First-principles data

WC predicts that orthorhombic TiWAl6 (Cmmm, No. 65) has a theoretical energy gap of 0.00 eV.